Y4O4TeSe in Cmmm
functional: DFT (PBE)
remark: doubtful
electron effective mass: 2.34 m_e

SnGePI in #31
functional: DFT (LDA)
electron effective mass: 0.26 m_e

HfSiC2 in P3m1
functional: DFT (PBE)
electron effective mass: 0.77 m_e

trimagnesium diphosphide (Mg$_3$P$_2$) in #224
functional: PW91
electron effective mass: 0.32 m_e

ordered W$_{0.5}$Mo$_{0.5}$SSe in #6, nanosheet, number of layers: 2
functional: DFT (LDA)
remark: doubtful
electron effective mass: 0.80 m_e

ordered MoS$_{1.5}$Te$_{0.5}$ in #8, nanosheet, layer count 1
functional: DFT (LDA)
electron effective mass: 0.50 m_e

δ-gallium monoselenide in #186, nanosheet, number of layers: 3
functional: PBE+D3(BJ)
electron effective mass: 0.13 m_e

CdI2-type platinic oxide, nanosheet, number of layers: 2
functional: DFT (PBEsol)
electron effective mass: 1.08 m_e

SiGeCOS in #9
functional: DFT (LDA)
remark: doubtful
electron effective mass: 0.63 m_e

BaSrZr2O6 in Fm-3m
functional: DFT (PBE)
electron effective mass: 0.48 m_e

ordered Hf$_{0.75}$Zr$_{0.125}$Ti$_{0.125}$O$_2$ in #38
functional: DFT (r2SCAN)
remark: doubtful
electron effective mass: 3.85 m_e

Cs2SnI4Cl2 in I4/mmm
functional: DFT (PBE)
electron effective mass: 0.40 m_e

ScAgP$_2$S$_6$ in #163, nanosheet, layer count 1
functional: DFT (r2SCAN)
electron effective mass: 6.10 m_e

Li2CO3 in C2/m
functional: r2SCAN+D3(BJ)
electron effective mass: 1.73 m_e

Li$_2$CuVS$_4$ in #111
functional: BLYP
electron effective mass: 2.51 m_e

ordered Cd$_{0.2}$Mg$_{0.4}$Zn$_{0.4}$O in #8
functional: DFT (PBE)
electron effective mass: 0.22 m_e

WSSe in #164, nanosheet, number of layers: 4
functional: optB88-vdW
electron effective mass: 0.58 m_e

GeBi$_2$Te$_4$ in #166
functional: DFT (LDA)
electron effective mass: 0.12 m_e

GeSb2Se2Te2 in R3m
functional: rVV10
remark: doubtful
electron effective mass: 0.13 m_e

MoSeTe in #186
functional: PBE+D3(BJ)
electron effective mass: 0.49 m_e

GaS in P-6m2, sheet, 1 layer
functional: r2SCAN+D3(BJ)
electron effective mass: 0.52 m_e

brucite MgH$_2$O$_2$, nanosheet, number of layers: 2
functional: rev-vdW-DF2
electron effective mass: 0.80 m_e

TiRuO$_3$ in #161
functional: LAK
electron effective mass: 1.43 m_e

HfZr5N8 in R-3m
functional: DFT (PBEsol)
electron effective mass: 0.24 m_e